We ran transition-state theory on optB88-vdW//r²SCAN+rVV10 on the reaction O-H* + acetone → O-(acetone·H)* on amorphous SiO2 surface bearing 4.1 OH groups per nm² (1.45 nm² periodic slab, gas held at 10 Pa) (remark: r2SCAN+rVV10 missed its lab check on sticking probabilities; one patch of a glass that a learned potential made; the product can fall back, so it assumes a further step that takes 1 s; the slab has a lower form) and found that its log10 of the net rate per site in s⁻¹, ignoring competing reactions (150 °C) is -10.6, its log10 of the net rate per site in s⁻¹, ignoring competing reactions (250 °C) is -10.4, its log10 of the net rate per site in s⁻¹, ignoring competing reactions (350 °C) is -11.1 and its log10 of the net rate per site in s⁻¹, ignoring competing reactions (450 °C) is -11.6.